According to harmonic transition-state theory on rev-vdW-DF2, the reaction Ta(NH3)Cp(CO)2* → TaCp(CO)2* + NH3* on N-terminated ε-TaN(10-11) (remark: this method missed its lab check on barriers; a pose with a barely broken bond is lower; further bonds break past the saddle) has a log10 of the reverse rate constant in s⁻¹ at 300 °C, per site at unit coverages of 0.9.

At the DD-PBE0 on HSE06 geometries level, the Li_Ga–S_O complex in monoclinic gallium(III) oxide (charge -1, spin 1/2, on the Ga site with 4 O at a mean 1.84 Å and the O site with 3 Ga at a mean 1.91 Å, about Cs symmetry, nucleus: S with 2 Ga at 2.30 Å and 1 Li at 2.37 Å, part of the defect and with the most spin) (remark: this charge is never the stable one) shows a ³³S NQCC of -36.7 MHz and an integrated spin magnetization in the atom's Voronoi volume of 0.754 electrons.

According to r2SCAN ΔSCF on HSE06 geometries, an O atom (bonded to 2 Al at 1.80 to 2.07 Å and 1 Zr at 2.07 Å; 3.0 Å from the defect's centre; 0.9 Å into the amorphous Al2O3 from the interface) at interstitial H (charge -1; 3.1 Å into the amorphous Al2O3 from the interface) in a stack of a-ZrO2/a-Al2O3 stack (remark: atoms' shifts narrowly missed their lab check; one small model of the interface; includes a wider rearrangement of the stack; includes this model's interface dipole) has a ΔBE(O 1s) vs. the interior mean of defect-free amorphous ZrO2 of 0.50 eV.

At the r2SCAN level, sodium-doped Hf0.5Zr0.5O2, monoclinic P21/c polymorph, 6.25% cation-site substitution, 4.69% of O sites vacant as compensation (fully relaxed, single Hf15Zr15Na2O61 SQS) (remark: not checked against measurements) shows a shortest cell edge in the pseudocubic setting of 5.145 Å, an intermediate pseudocubic lattice parameter of 5.198 Å and a longest cell edge in the pseudocubic setting of 5.325 Å.

At the RPBE on rescaled r2SCAN geometries level, interstitial hydrogen (H_i) diffusion in Ta4N5 [I4/m, tetragonal] (remark: not checked against measurements) shows a [001] migration barrier ΔE_mig without zero-point vibrational energy (ZPVE) of 1.90 eV and an Em along [001] (incl. r2SCAN ZPE) of 1.84 eV.

At the r2SCAN with semicore states level, an In atom (bonded to 6 O at 2.12 to 2.23 Å) in non-crystalline In–Ga–Zn oxide with [In]:[Ga]:[Zn] = 1:2:1 (undefected host, quenched structure no. 5) (remark: such values missed their lab check, which had only other elements; a learned potential made the glass) shows a C_Q(¹¹⁵In) of 189 MHz.

At the PBEsol at r2SCAN's lattice level, the B_Al–v_N complex in aluminum nitride (AlN) (charge 0, Cs symmetry, atom: the defect's B, with 3 N as neighbours) shows a highest single-atom vibrational wavenumber with all other atoms frozen of 701 cm⁻¹.

According to transition-state theory with Eckart tunneling on r2SCAN-D4//ωB97X-D3(BJ), the gas-phase reaction SiHClF2 + HF → SiHF3 + HCl (remark: the same calculation in ωB97M-V missed its lab check on rates) has a log₁₀ of the rate coefficient in cm³ molecule⁻¹ s⁻¹ at 100 °C in the high-pressure limit of -25.3, a log₁₀ of the rate coefficient in cm³ molecule⁻¹ s⁻¹ at 200 °C in the high-pressure limit of -22.7, a log₁₀ of the rate coefficient in cm³ molecule⁻¹ s⁻¹ at 300 °C in the high-pressure limit of -21.0 and a log₁₀ of the rate coefficient in cm³ molecule⁻¹ s⁻¹ at 400 °C in the high-pressure limit of -19.8.

According to r2SCAN, an O atom (bonded to 4 In; 3.48 Å from the defect) at interstitial H (charge -1; as a hydroxyl; nearest metals Zn at 2.5 Å, In at 2.7 Å, In at 2.9 Å, In at 2.9 Å and In at 3.1 Å) in In-Zn-O in the amorphous phase (In:Zn at. ratio 5:1) (remark: not checked against measurements; a learned potential made the glass; it may ionize in a larger cell; metals trap two of the electrons, and in HSE06 such forms are almost never as stable as charge +1; includes a lasting rearrangement of the glass; without the cell's charged background, about 0.2 eV higher per unit of positive charge; with the core hole its sign may differ) has an initial-state chemical shift of the O 1s binding energy from its mean in the defect-free film of 0.14 eV and an initial-state contribution to the O 1s binding energy shift, referenced to the same atom with no defect present of 0.03 eV.

At the PBEsol level, Ca-Ge co-doped wurtzite GaN with 4.17% Ca and 4.17% Ge on the cation sites (unstressed, one Ga44Ca2Ge2N48 SQS, uniform polarity inversion across the flat-layer hexagonal state) (remark: not checked against measurements) shows a ΔEsw (switching barrier) of 438.3 meV per formula unit, a ΔE between final and initial polarization states, E_final − E_initial, with dopants kept on their original sites of 1.6 meV per formula unit and a half the switched polarization along c of 131.8 μC/cm2.

At the r2SCAN level, H_i at the P-terminated core of the Lomer dislocation in gallium(III) phosphide (GaP) [F-43m, cubic] (Burgers vector 1/2⟨110⟩, line along ⟨110⟩, glide plane (001), core structure: 5/7 ring, one defect per 15.4 Å of line) (remark: this method missed its lab check in Si; may be much too strong, as the cell's other dislocations add to the shear; the crystal between the cell's cores is strongly sheared) shows a defect–dislocation binding energy for q = 0, positive for attraction of 1.02 eV.

According to r2SCAN, one impact of a neutral 25 eV Br atom on monoclinic HfO2(-111) after fluorination to a coverage of 18.3 F/nm² (normal incidence, impact parameter 1.14 Å to F (1.0 Å above the top) and 1.30 Å to Hf (0.5 Å below the top), slab at 0 K) (remark: not checked against measurements; one trajectory, not a mean; too near zero to tell its sign) has a ΔE from the pre-impact slab and free projectile to the relaxed slab and everything that left it, at rest of -0.01 eV.

At the RPBE//rev-vdW-DF2 level, the dissociation of adsorbed SiH2I2 into adsorbed SiHI2 and H on Si/Ti-terminated C54 TiSi2(131) (a < b < c setting) (remark: not checked against measurements; an adsorbate has partly split) shows a reaction energy at infinite separation of the adsorbed species of -0.51 eV.

At the r2SCAN+rVV10 level, the etch step (*O)SiF3 + Cl2(g) → *OCl + SiClF3(g) (Cl2 breaking the last Si-O back bond; once the site has reacted with 2 HF) on a-SiO2 (4.1 OH/nm²) (Si site, reactant r(Si-F) = 1.56, 1.57, 1.57 Å and r(Si-O) = 1.60 Å, rupture of the 1.60 Å bond, A_cell = 1.45 nm²) (remark: not checked against measurements; one patch of a glass that a learned potential made; one site of one small amorphous model; the surface is metastable, as it has a lower form) shows a pre-reaction adsorption energy (negative = favorable) of -0.30 eV, a net energy change from isolated reactants to isolated products of 1.51 eV, an E(separated products) − E(separated reactants) at the best site found of 1.44 eV, a reaction energy from separated reactants to adsorbed products of 1.26 eV and a desorption energy of the gas-phase product of 0.26 eV.

At the harmonic transition-state theory on rev-vdW-DF2 level, the reaction Rh(EtCp)(cod)* + O* → Rh(cyclo[C(CHCH3)CHCHCHCH])(cod)* + OH* on Rh(111) (cod: 1,5-cyclooctadiene) (remark: this method missed its lab check on barriers; an adsorbate's ring lies on the surface, and has nearly left its metal; the barrier may be too low, as DFT didn't follow the whole path) shows a log10 of the reverse rate constant in s⁻¹ at 300 °C, per site at unit coverages of -8.1.

According to r2SCAN+rVV10, an Al atom (in AlCl2; bonded to 2 Cl, and to 2 Al of the surface) of the adsorbed product of the step AlCl3 → AlCl2* + Cl* on clean Al(111) (at a coverage of 0.91/nm²) (remark: the product may have lower forms) has a length of the shortest aluminum–chlorine bond of 2.10 Å, a longest Al–Cl bond of 2.24 Å, a shortest bond length Al-Al (to the surface) of 2.62 Å, a longest bond length Al-Al (to the surface) of 2.63 Å and a height above the topmost non-hydrogen atom of the adsorbate-free surface of 2.1 Å.